{"formula": "RhNiCuGa", "sg": "F-43m", "case": "(110) surface plane, 10.2 Å slab", "xc": "MACE-MPA-0 (machine-learned potential)", "surface energy σ [J/m^2]": 1.51}
{"formula": "GdLuO3", "sg": "Pnma", "case": "(001) surface plane, 8.4 Å slab", "xc": "PBEsol", "surface energy σ [J/m^2]": 1.31}
{"formula": "ZnSb2", "sg": "P21/c", "case": "(001) surface, 4.3 Å film", "xc": "r2SCAN", "surface energy σ [J/m^2]": 0.45}
{"formula": "VRuAg2", "sg": "P4/nmm", "case": "(100) surface plane, 8.8 Å slab", "xc": "PBEsol", "surface energy σ [J/m^2]": 1.99}